| crystal | symmetry | case | theory | remark | result |
|---|---|---|---|---|---|
| bare W(110) | - | reaction PC4H11O3* → PC4H10O2* + HO* at a full inhibitor layer of butylphosphonic acid (bound by BuPO3H2 → PC4H10O3* + ½ H2; 5.4 per nm²), 1.48 nm² cell | transition-state theory on rev-vdW-DF2//r²SCAN+rVV10 | r2SCAN+rVV10 missed its lab check on layers' densities and losses; an unconfirmed saddle; faster ways of decomposing weren't searched; other bonds change too; the initial surface has a lower form; the product can fall back, so it assumes a further step that takes 1 s; the products may lie far above their lowest places; with estimated vibrations | log10(net TOF / s⁻¹) at 150 °C, without competing reactions 1.4; log10(net TOF / s⁻¹) at 250 °C, without competing reactions 1.2; log10(net TOF / s⁻¹) at 350 °C, without competing reactions 1.1; log10(net TOF / s⁻¹) at 450 °C, without competing reactions 1.0 |
| glassy Ga2O3 | - | Ga atom (neighbours O at 1.78, 1.88, 1.91 and 1.94 Å; nearest metal Ga at 2.79 Å; 1.91 Å from the defect) at an O vacancy (charge +1; the missing O was bonded to 3 Ga; nearest metals Ga at 1.8 Å, Ga at 1.8 Å, Ga at 1.9 Å, Ga at 3.4 Å and Ga at 3.5 Å) | HSE06 on r²SCAN geometries | a learned potential made the glass; this form is never the stable one in HSE06 | local s spin magnetization inside the PAW sphere 0.001 electrons; p-orbital spin population in the atom's PAW sphere 0.006 electrons; net spin of d character in the atom's projector augmented-wave sphere 0.008 electrons |
| reaction MoH2Cp2(g) + 10 H2O2(g) → Mo(s) + 10 CO2(g) + 16 H2(g) | - | - | optB88-vdW//rev-vdW-DF2 | this method missed its lab check, putting depositions too far uphill | reaction energy without zero-point or thermal corrections -27.02 eV; Gibbs free energy of reaction at 200 °C and 1 bar partial pressure of each gas -38.24 eV; Gibbs free energy of reaction at 300 °C and 1 bar partial pressure of each gas -39.99 eV; Gibbs free energy of reaction at 400 °C and 1 bar partial pressure of each gas -41.77 eV |
| H-terminated Si(100)-(2×1) (one H per dimer atom) | - | recoil ejection of Si from the surface, kick along the outward normal to the Si atom, which has 4 Si-Si bonds to the surface and lies 2.61 Å below the highest atom, 1.18 nm² cell at 0 K | RPBE on r²SCAN geometries | the same calculation in r2SCAN missed its lab check on differences between elements' cohesive energies | energy to remove a neutral Si atom to infinity without relaxation 8.37 eV |
| gas-phase reaction Al(CH3O)Cl2 → AlCl2 + CH3O | - | - | r²SCAN-D4//PBE0-D3(BJ) | not checked against measurements | heat of reaction, ΔH, at 298 K 438.8 kJ mol⁻¹ |
| gas-phase formation of CH3B(CH3)SiH3 and CH4 from B(CH3)3 and SiH4 by silylation | - | - | r²SCAN-D4//ωB97X-D3(BJ) | not checked against measurements | reaction enthalpy ΔHr (298 K) 23.7 kJ mol⁻¹ |
| monoclinic HfO2 | P21/c | interstitial Ru, net spin 1 μB at charge -1 and 0 μB at charge -2 | DD-r²SCAN | one charge is never the lowest (negative U); such barriers missed their lab check, and real ones can be far lower | classical electron-capture energy barrier from the crossing of the configuration-coordinate curves, initial charge -1 0.02 eV; Marcus barrier for conduction-band electron capture by the -1 charge state 0.02 eV |
| bare Cu(111) | - | bis(cyclopentadienyl)cobalt adsorbed on a full inhibitor layer of aniline (bound by aniline → C6H6N* + ½ H2; 5.4 per nm²), less one molecule per cell,, 1.48 nm² cell | r²SCAN+rVV10 | - | shortest hydrogen–carbon distance, from the molecule to an inhibitor 2.64 angstrom; Δz of the precursor's Co from the undisturbed layer's top heavy atom, positive above it 3.0 angstrom; Bader net charge of the adsorbate 0.30 e |
| BPSG oxide with atomic ratios B/Si = 3/14 and P/Si = 2/14 (simulation cell Si28B6P4O75) | - | reaction P-O + H2 → P-H + H-O of one molecule with one P-O bond, transition-state structure at a typical bond of length 1.56 Å, where the P under attack has 4 O neighbors and the departing O has 1 P and 1 Si, at 147° to the bond | r²SCAN+rVV10 | the glass is a bond-switching model; the highest of 2 saddles; the H passes by way of another atom; a higher saddle may lie on the way | imaginary frequency (rest of the glass fixed) 1516 cm^-1; r(P_attacked–O_leaving) 1.60 angstrom; distance from the molecule-derived attacking H to the attacked P site 1.74 angstrom; H(attacking)–H(transferred) distance 1.05 angstrom; distance between the leaving O and the transferred H 3.13 angstrom |
| α-cristobalite SiO2(101) terminated by 4.9 non-geminal single silanol groups per nm² | - | reaction O-SiH3* + H2O2 → O-SiH2(OOH)* + H2 (co-reactant's ligand exchange; following O-H* + SiH3(NiPr2) → O-SiH3* + HNiPr2; the grafted Si is bonded to one O of the surface), slab model with a 1.63 nm² lateral cell | r²SCAN+rVV10 | - | TS distance between the two H atoms that become bonded 0.90 angstrom; d(Si–O) at the TS (bond formed) 2.78 angstrom; R(O-H) in the transition-state geometry, bond broken 1.35 angstrom; R(Si-H) in the transition-state geometry, bond broken 1.82 angstrom; lower bound on ν_imag at the transition state 572 cm^-1 |
| H-covered diamond(001)-2×1 | - | reaction H* → H(g) (desorption of a radical) at a surface C atom, slab model with a 1.01 nm² lateral cell | ωB97M-V//r²SCAN+rVV10 | not checked against measurements | reaction energy for desorption 4.84 eV |
| CF4 adsorbed on Co(0001) | - | - | detailed balance with unit sticking on optB88-vdW//rev-vdW-DF2 | the same calculation in rev-vdW-DF2 missed its lab check on binding energies | log10(k_des/s⁻¹) at 200 °C 12.8; log10(k_des/s⁻¹) at 300 °C 13.0; log10(k_des/s⁻¹) at 400 °C 13.1 |
| CH3-covered N/Ti-terminated TiN(100) | - | slab area 1.07 × 10⁻¹⁴ cm² per cell | rev-vdW-DF2 | not checked against measurements; the surface itself rearranges; a forced packing, past saturation | integral adsorption energy per adsorbate at 11.2 nm⁻² (negative if bound) -1.15 eV; integral adsorption energy per adsorbate at 12.1 nm⁻² (negative if bound) -0.64 eV |
| NH2/NH3-terminated AlN(0001) (3:1, one ligand on every top Al) after NH2-to-Br exchange at 9.0 sites/nm² | - | reaction NH2(surface) + HBr(g) → Br(surface) + NH3(g), periodic surface cell, 1.00 nm² in area | RPA@PBEsol//r²SCAN+rVV10 | not checked against measurements; a rebuilt layer, which a real surface needn't reach; the polar slab has an unscreened field | mean differential reaction energy over the range from zero to this coverage -0.42 eV |
| amorphous InGaZnO4 cooled from the melt at 3 K/ps | - | Zn atom (neighbours O at 1.95, 2.00 and 2.05 Å; H at 1.75 Å; nearest metal Ga at 2.94 Å; 1.75 Å from the defect) at an O vacancy holding one H (charge +1; as H on metal; the missing O was bonded to 3 In and 1 Zn; nearest metals Zn at 2.0 Å, In at 2.0 Å, In at 2.7 Å, In at 3.1 Å and Ga at 3.3 Å) | r2SCAN | not checked against measurements; a learned potential made the glass; without the cell's charged background, about 0.2 eV higher per unit of positive charge; with the core hole its sign may differ | ΔEB(Zn 1s, initial state) with respect to the pristine-film Zn average 0.57 eV; initial-state ΔBE(Zn 1s) vs. the same atom without the defect 0.68 eV |
| gas-phase dissociative electron attachment e⁻ + ReO3(OMe) → ReO2(OMe)⁻ + O | - | - | B2GP-PLYP-D3(BJ)//ωB97X-D3(BJ) | not checked against measurements | thermodynamic threshold (T = 0 K) 4.59 eV |